Simulation summary

We ran r²SCAN on SmCuOTe (P4/nmm) and found that its electron density-of-states effective mass is 3.5 m_e, its effective density of states in the conduction band at 300 K is 1.7e+20 cm^-3, its energy separation between the two lowest conduction bands is 0.00 eV, its effective mass of a hole (m*h) is 0.57 m_e, its valence-band density-of-states effective mass is 2.4 m_e and its valence band effective density of states Nv at 300 K is 9.1e+19 cm^-3.
When C₈H₁₆MnN₆O₈ (P2₁/c) is calculated with r²SCAN+rVV10, the electron density-of-states effective mass is 12 m_e, the effective density of states in the conduction band at 300 K is 1e+21 cm^-3, the gap to the next-higher conduction band in the same spin channel is 0.00 eV, the absolute energy difference between the majority- and minority-spin conduction band edges is 0.33 eV, the valence-band density-of-states effective mass is 17 m_e and the valence band effective density of states Nv at 300 K is 1.8e+21 cm^-3.
When MgHfWO₆ (P4₂nm) is calculated with r²SCAN, the electron density-of-states effective mass is 5.3 m_e, the effective density of states in the conduction band at 300 K is 3.1e+20 cm^-3, the energy separation between the two lowest conduction bands is 0.09 eV, the effective mass of a hole (m*h) is 2.1 m_e, the valence-band density-of-states effective mass is 2.1 m_e and the valence band effective density of states Nv at 300 K is 7.8e+19 cm^-3.
When Tl₂MnGeBr₆ (R-3) is calculated with r²SCAN+U+rVV10, the electron density-of-states effective mass is 0.99 m_e, the effective density of states in the conduction band at 300 K is 2.5e+19 cm^-3, the gap to the next-higher conduction band in the same spin channel is 0.44 eV, the effective mass of a hole (m*h) is 1.3 m_e, the valence-band density-of-states effective mass is 1.7 m_e and the valence band effective density of states Nv at 300 K is 5.5e+19 cm^-3.